| crystal | space group | case | theory | result |
|---|---|---|---|---|
| LaAu₄AgGa₂ | R3̄m, rhombohedral | - | HSEsol | density of states within about 0.2 eV of the Fermi level 0.296 states/eV per atom |
| In6NAs5 | Cm | Sb substituting for As (site 2 of 3), 1 in 15 | DFT-r2SCAN | lattice constant a 7.248 Å; lattice constant b 12.63 Å; lattice constant c 7.249 Å; mean distance from the doped site to its 4 nearest neighbours 2.769 Å; change in volume per atom 1.256 % |